At the ωB97M-V//r2SCAN+rVV10 level, the etch step (*O)SiF3 + H2O(g) → *OH + SiF3(OH)(g) (H2O breaking the last Si-O back bond; once the site has reacted with 2 HF) on hydroxylated α-cristobalite SiO₂(101) with 4.9 single silanols per nm² (1.63 nm² cell) (remark: r2SCAN+rVV10 missed its lab check on barriers) shows an intrinsic activation energy (relative to the adsorbed reactant) of 1.41 eV, a ΔETS (relative to the separated reactants) of 0.78 eV and a reverse reaction barrier with the products still adsorbed of 1.05 eV.
At the r2SCAN meta-GGA level, a Ga atom (with a share of the trapped electrons; neighbours O at 1.88, 1.89 and 1.90 Å; nearest metal Ga at 2.48 Å; 1.66 Å from the defect) at an O vacancy holding one H (charge -1; as H on metal; the missing O was bonded to 1 In and 2 Ga; nearest metals Ga at 1.5 Å, Ga at 1.7 Å, In at 2.7 Å, Zn at 3.1 Å and In at 3.5 Å) in amorphous multicomponent oxide with In, Ga and Zn cations in a mole ratio of 1:3:2 (remark: a learned potential made the glass; metals trap two of the electrons, and in HSE06 such forms are almost never as stable as charge +1) shows a number of s electrons gained within the atom's sphere on introducing the defect of 0.09.